Simulation summary

compound	symmetry	system	method	remark	result
vacancy-compensated Zn-doped Pca2₁ Hf$_{0.5}$Zr$_{0.5}$O$_2$, Zn on 9.38% of cation sites and vacancies on 4.69% of O sites	-	zero pressure, one Zr$_{15}$Hf$_{14}$Zn$_3$O$_{61}$ SQS	DFT-HSE06	not checked against measurements	computed band gap (counting any defect levels) 5.08 eV
Si$_2$N$_2$O with an amorphous structure	-	reaction Si-N + HBr → Si-Br + H-N of one molecule with one Si-N bond, cleavage of one 1.72 Å bond selected for a low-lying TS, attacked Si coordinated to 1 O and 3 N, departing N to 3 Si at 87° and 122° relative to the cleaved bond	r²SCAN on r²SCAN+rVV10 geometries	barely checked against measurements; a learned potential made the glass; probably about 0.2 eV too low, to judge by coupled cluster on molecules; the highest of 2 saddles; the attacked bond doesn't fully break	transition-state energy (relative to the free gas and the empty glass) 1.07 eV; activation barrier (from the molecule's lowest state beside the bond) 0.21 eV
an adatom of N on free-standing monolayer 2H-MoSe2	-	-	DFT-HSE06	the same atoms are lower as another defect; the spin is unsure; such sites, shapes and spins missed their lab check	net spin moment (charge +1) 0.0 μB
amorphous InGaZnO4	-	O atom (bonded to 2 In and 1 Ga; 4.00 Å from the defect) at an O vacancy (charge +2; the missing O was bonded to 2 In and 1 Zn; nearest metals In at 2.2 Å, Ga at 2.4 Å, Zn at 2.7 Å, Ga at 3.0 Å and In at 3.0 Å)	DFT-r2SCAN	such values missed their lab check; a learned potential made the glass	quadrupole coupling C_Q of ¹⁷O 5.24 MHz; field-gradient asymmetry η 0.16
Pt(111) with 8.4 F per nm² on its terrace	-	etch step *PtF4 + *F → PtF5(g) (the Pt is an adatom, and takes F from the terrace), 1.07 nm² cell	RPBE//r²SCAN+rVV10	not checked against measurements; its electronic state is in doubt; the open-shell product is less sure	reaction energy (to the separated products) 0.72 eV; desorption energy of the gaseous product 0.80 eV
Cu$_2$O(100) surface bearing 5.6 bridging OH groups per nm², representing the native oxide of copper	-	trimethylaluminium adsorbed, 1.43 nm² surface unit cell	r²SCAN+rVV10	-	change in the cell's dipole moment on adsorption (positive if its positive end points outward) -0.35 e Å; zero-point correction to the adsorption energy 0.05 eV; harmonic entropy of adsorption (250 °C, 1 bar) -186 J/(mol K)
amorphous InGaO_x (In/Ga = 2/1)	-	In atom (bonded to 6 O; 3.08 Å from the defect) at an O vacancy holding two H (charge +2; as one H on metal and a hydroxyl; the missing O was bonded to 3 In and 1 Ga; nearest metals In at 2.1 Å, Ga at 2.1 Å, In at 2.4 Å, In at 2.6 Å and In at 3.3 Å)	HSE06 on r²SCAN geometries	such values missed their lab check, which had only other elements; a learned potential made the glass	quadrupole coupling C_Q of ¹¹⁵In 138 MHz
V_O + S near the interface of a-HfO$_2$ on a-InGa$_3$Zn$_2$O$_8$	-	0.7 Å into the a-InGa$_3$Zn$_2$O$_8$ from interface 1	DFT-r2SCAN	one site in one model; a nearby site is lower; a lower state of another sort isn't counted; a lower structure may be missing; includes a wider rearrangement of the stack; not checked against measurements	passivation reaction energy (negative if exothermic) exchanging atoms with orthorhombic S8 (Fermi level at mid-gap of amorphous InGa3Zn2O8) -1.18 eV; passivation reaction energy (negative if exothermic) from H2S, releasing H2 (Fermi level at mid-gap of amorphous InGa3Zn2O8) -0.90 eV
reaction Ta(CH3)3Cl2(g) + H2(g) → Ta(s) + 3 CH3(g) + 2 HCl(g)	-	-	rev-vdW-DF2	this method missed its lab check, putting depositions too far uphill	electronic reaction energy 6.50 eV; reaction free energy with each gas at 1 bar (200 °C) 4.21 eV; reaction free energy with each gas at 1 bar (300 °C) 3.79 eV; reaction free energy with each gas at 1 bar (400 °C) 3.38 eV
AlCl3 adsorbed on the Ru (0001) facet	-	-	r²SCAN+rVV10//rev-vdW-DF2	the same calculation in rev-vdW-DF2 missed its lab check on binding energies; some starts fell apart, so it may be short-lived	harmonic free energy of adsorption at 10 Pa (200 °C) -1.44 eV; harmonic free energy of adsorption at 10 Pa (300 °C) -1.19 eV; harmonic free energy of adsorption at 10 Pa (400 °C) -0.95 eV
ZnO(10$\bar{1}$0) (wurtzite, P6_3mc, bare surface)	-	reaction ZnCl2(py)* + pyridine(g) → ZnCl2(py)2* (py = pyridine) at a top Zn atom (originally bonded to 3 O), surface unit cell of 1.34 nm²	ωB97M-V//r²SCAN+rVV10	not checked against measurements; a state may be metastable	reaction energy of the ligand's uptake -1.03 eV
reaction 3 RhF6(g) + 17/2 SiH4(g) → Rh3Si4(s) + 9/2 SiF4(g) + 17 H2(g)	-	-	r²SCAN+rVV10//rev-vdW-DF2	this method missed its lab check, putting depositions too far uphill	electronic reaction energy -52.70 eV; reaction free energy with each gas at 1 bar (200 °C) -57.94 eV; reaction free energy with each gas at 1 bar (300 °C) -58.94 eV; reaction free energy with each gas at 1 bar (400 °C) -59.98 eV
bare TiN(100) surface	-	reaction [C4H9O3P]H* + MoCl5 → [C4H9O3P]MoCl4* + HCl at a full inhibitor layer of butylphosphonic acid (bound by BuPO3H2 → PC4H10O3* + ½ H2; 5.6 per nm²), less one molecule per cell,, 1.78 nm² surface unit cell, gas-phase pressure of 10 Pa	transition-state theory on optB88-vdW//r²SCAN+rVV10	not checked against measurements; an unconfirmed saddle; each molecule is taken to wait as the bound ion; with estimated vibrations	log10 of the reaction probability per collision (400 °C) -4.1
α-quartz SiO$_2$	-	defect pair of a N dopant on an O site and a Mg dopant on a Si site, charge 0, spin 1/2, about C1 symmetry, nucleus: Mg with 3 O at 1.84 to 2.30 Å and 1 N at 2.10 Å, part of the defect, 2.1 Å from the atom with the most spin	DFT-HSE06	the isotropic part lacks core polarization	isotropic ²⁵Mg hyperfine coupling a 2.56 MHz; axial ²⁵Mg hyperfine coupling b (A∥ = a + 2b) -0.34 MHz
diamond (C)	-	Ge-vacancy complex, spin state with total moment 1 μB for defect charge +1 and 2 μB for defect charge 0	DFT-r2SCAN	this method missed its lab check	transition level above valence band (+1/0) 0.20 eV; transition level below conduction band (+1/0) 4.16 eV
O incorporated interstitially at the interface of a commensurate heterostructure of tetragonal WSi$_2$(110) and Ta-terminated WC-type TaN(0001)	-	0.71 nm² of interface per solute atom, surface cell ratio 4:9, relative rotation 0.2°, residual TaN strain 3.1% / 2.3%	RPBE	not checked against measurements; an idealized interface, with no sites tried inside the TaN	segregation energy from an interstitial site in bulk WSi2 (negative if bound) (most stable site) -4.01 eV
amorphous HfO$_2$ with 6.7 OH groups/nm²	-	surface Hf atom (bonded to 6 O, and to N of the adsorbate; 3.2 Å below the adsorbate-free surface's top heavy atom) beside intact adsorbed BuNH2, adsorbate coverage of 0.84 per nm²	HSE06 ΔSCF on r²SCAN+rVV10 geometries	its lab check passed, but had no case like this; one small patch, and a learned potential made the glass; less sure for a transition metal in a compound	core-level Hf 4f7/2 binding-energy shift (relative to the substrate's own line) 0.22 eV
pristine p(2×2)-reconstructed Si(100) with buckled dimers	-	Hf atom (in C9H24HfN3; bonded to 3 N, and to Si of the surface) of the adsorbed product of the step Hf(NEtMe)4 → Hf(NEtMe)3* + NEtMe*, adsorbate coverage of 0.85 per nm²	PBEsol ΔSCF on r²SCAN+rVV10 geometries	its lab check passed, but had no case like this; its calibration, in a metal, may not carry over; the product may have lower forms; less sure, as electrons probably drifted into a level that the hole pulls down; less sure for a transition metal in a compound	core-level Hf 4f7/2 binding energy (from the vacuum level of the adsorbate-free surface, calibrated to one measured line) 20.51 eV
gaseous InH2I	-	name: dihydridoiodoindium	binary-encounter-Bethe (BEB) theory on Hartree-Fock orbitals with an ωB97M-V threshold	not checked against measurements	total electron-impact ionization cross section at 70 eV 10.1 Å²; total electron-impact ionization cross section at 100 eV 9.44 Å²; total electron-impact ionization cross section at 200 eV 7.19 Å²; total electron-impact ionization cross section at 500 eV 4.18 Å²; total electron-impact ionization cross section at 1000 eV 2.54 Å²
amorphous InGaO_x (In/Ga = 1/1)	-	O atom (bonded to 1 In and 2 Ga; 2.89 Å from the defect) at an O vacancy holding one H (charge +1; as H on metal; the missing O was bonded to 3 In and 1 Ga; nearest metals Ga at 1.8 Å, In at 2.3 Å, In at 2.4 Å, Ga at 3.2 Å and In at 3.3 Å)	HSE06 on r²SCAN geometries	such values missed their lab check; a learned potential made the glass	quadrupole coupling C_Q of ¹⁷O 3.94 MHz
the reaction CNH2* → CNH* + H* on Ni/Si-terminated NiSi(111)	-	-	r²SCAN+rVV10//rev-vdW-DF2	not checked against measurements	reaction energy (each species adsorbed separately) -0.28 eV
cubic BAs	F$\bar{4}$3m, cubic	defect pair of an interstitial H atom and an interstitial H atom, charge 0, C3v symmetry, local vibrational mode: the 5th highest of 6, a bend or wag of H across its bonds to As and B, 2-fold degenerate, in a phonon gap	DFT-r2SCAN	its lab check passed, but had no case like this; the cell may be too small	harmonic wavenumber 568 cm-1; harmonic wavenumber (D in place of H at both of the defect's H) 439 cm-1
gas-phase dissociative electron attachment e⁻ + InMe2(nBu) → InMe(nBu) + CH3⁻	-	-	B2GP-PLYP-D3(BJ)//ωB97X-D3(BJ)	not checked against measurements	thermochemical threshold energy at 0 K 2.70 eV
InP	-	vanadium dopant on an In site, defect conc. 1E20/cm³, zero charge, 2 unpaired e⁻	HSE06 (partly with r²SCAN force constants) + T-matrix and Boltzmann transport	the same calculation in r2SCAN missed its lab check; leaves out scattering by the defect's spin or reorientation	lattice thermal conductivity at 300 K (with only the defect's mass change) 44.7 W/(m K); lattice thermal conductivity at 300 K (with only the defect's force-constant change) 50.9 W/(m K)